| Crystal | Space group | Theory | Density of states within about 0.4 eV of the Fermi level [states/eV per atom] |
|---|---|---|---|
| A15 Mo3Ge | Pm-3n, no. 223 | LDA | 0.497 |
| Zr4PbGe | Imma | r2SCAN | 0.726 |